Formula  System  Method  Remark  Kinetic energy retained by the reflected krypton [eV]  E_out/Ein for reflected Kr [%]  Polar emission angle of reflected krypton, measured from the target normal [°]  Total scattering angle of reflected Kr with respect to the incident beam direction [°]
uncovered Cu(111) substrate  one impact of a neutral 25 eV Kr atom, normal incidence, impact parameters 0.71 Å and 1.90 Å to two topmost Cu atoms, T = 0 K  r2SCAN molecular dynamics  one trajectory, not a mean  1.29  5.2  1  179